DFT results

We ran MACE-MPA-0 (machine-learned potential) on ZrRuFeSn in #216 (uniaxial [110] strain of +1.6%) and found that its lowest optical phonon frequency at Γ (imaginary shown as negative) is 176.4 cm^-1.
When Ba3Sb2O8 in #166 is calculated with HSE, the lowest optical phonon frequency at Γ (imaginary shown as negative) is -60.03 cm^-1.
When ZnInGaS4 in I-4 (on the lattice of ZnInGaSe4) is calculated with PET-OMAD-S (machine-learned potential), the lowest optical phonon frequency at Γ (imaginary shown as negative) is 88.75 cm^-1.
When Ba2Sr2AsSbI2 in #10 is calculated with GGA-PBEsol, the lowest optical phonon frequency at Γ (imaginary shown as negative) is 24.62 cm^-1.